compound  symmetry  case  theory  remark  result
FePd9Sn2  P4/mmm, tetragonal  -  DFT-PBEsol  -  near-Fermi-level density of states (DOS, window half-width ≈ 0.4 eV) 0.651 states/eV per atom; electron spin polarization in an energy window around EF -14.94 %; maximum site-projected spin moment 3.393 Bohr magnetons
ordered Zr0.75Ti0.25S2  R-3m, rhombohedral  freestanding sheet, 3-layer  GW (G0W0 from r2SCAN)  -  calculated smallest direct gap 1.741 eV
MnCo5Ga6  Immm, orthorhombic  (001) surface plane, 18.0-Å-thick slab  DFT-PBEsol  -  workfunction 4.79 eV
PtNi2B  Cmcm, orthorhombic  -  HSE12+SOC  -  calculated energy gap 0.00 eV
ScAg3AsPO8  Cm, monoclinic  -  HSE12s  -  calculated energy gap 3.31 eV
Ag7Al3  Pmm2, orthorhombic  (110) surface plane, 9.4-Å-thick slab  EAM (force field)  -  E_surf 0.94 J/m^2
RbAgHgTe2  C2/m, monoclinic  (100) surface plane, 6.9-Å-thick slab  DFT-HSE06  doubtful: it includes the strain energy of another functional's geometry  E_surf 0.12 J/m^2
Ge3S2I2  C2/m, monoclinic  freestanding sheet, layer count 1  r2SCAN+rVV10  -  cleavage energy Ecl 0.29 J/m^2
Ir2HgO6  P-31m, trigonal  neutral O-site vacancy, 27-atom simulation cell  DFT-PBEsol  -  near-Fermi-level density of states (DOS, window half-width ≈ 0.4 eV) 0.709 states/eV per atom; electron spin polarization in an energy window around EF -0.11 %; maximum site-projected spin moment 0.019 Bohr magnetons
PbZnSeTe  P3m1, trigonal  freestanding sheet, 2-layer  r2SCAN+D3(BJ)  -  hole effective mass (harmonic mean over directions) 1.103 m_e
RhNiCuGa  F-43m  -  HISS  -  calculated energy gap 0.00 eV
AuAg  Pmma, orthorhombic  (110) surface plane, 12.2-Å-thick slab  DFT-r2SCAN  -  E_surf 1.08 J/m^2